First-principles data

Compound; Case; Method; d(Ag–N) for the 4 closest N atoms [Å]; Force constant k of the Ag–N stretch (4 nearest N atoms) [eV/Å²]
2H-aluminum nitride; Ag-on-Al substitution (AgAl), charge +1, 3 unpaired electrons; r2SCAN meta-GGA; 2.12; 5.2